- Sr$_4$As$_2$ClBr (space group P2/m): r²SCAN+D4 reciprocal of the direction-averaged inverse hole effective mass 0.723 mₑ
- AgCuCdGeSe4 (space group I-4): DFT-PBEsol lowest optical phonon frequency at Γ (imaginary shown as negative) 32.69 cm⁻¹
- MgYZn$_4$ (space group Immm): rev-vdW-DF2 formation enthalpy -0.26 eV/atom
- HfZr$_2$CN$_2$ (space group Immm): LDA (VWN) calculated band gap 0.00 eV
- ScAu$_5$ (space group F-43m): AM05+U DOS within ~0.2 eV of E$_F$ 0.558 states/eV per atom
- K$_3$SbS$_3$ (space group R3m): MS2 formation enthalpy -1.02 eV/atom
- CoBiSe (space group Pmn21): DFT (LDA) (remark: without LO-TO splitting) ω$_{max}$(Γ) 264 cm⁻¹
- Fe$_2$Al$_3$ (space group P-3m1): PET-OMat-S (machine-learned potential) (remark: not the ground state) lowest optical phonon frequency at Γ (imaginary shown as negative) 109.2 cm⁻¹
- HgTe (space group F-43m), +3% axial strain in the [111] direction: DFT-PBEsol lowest optical phonon frequency at Γ (imaginary shown as negative) 103.5 cm⁻¹, in-plane (⊥ c) lattice thermal conductivity at 300 K 2.037 W/m-K, c-axis component of the lattice thermal conductivity tensor at 300 K 2.203 W/m-K; vs measured: unstrained HgTe (F-43m): thermal conductivity 0.02 W/(cm K); unstrained HgTe (sphalerite, F-43m): thermal conductivity 2 W/(m K) (300 K)
- PbSiGe$_2$ (space group C2/m), +1% axial strain in the [010] direction: DFT-PBEsol lowest optical phonon frequency at Γ (imaginary shown as negative) 29.95 cm⁻¹
- Cs$_2$WO$_2$S$_2$ (space group C2/c), biaxially strained by -2.25% in the (001) plane: DFT-r2SCAN low-frequency dielectric constant 5.7
- MgZnCuInS$_4$ (space group I-4): WC (remark: doubtful: it includes the strain energy of another functional's geometry) excess enthalpy over a mechanical mixture of I-42m Mg$_2$CuInS$_4$ and I-42m Zn$_2$CuInS$_4$ 0.792 meV per atom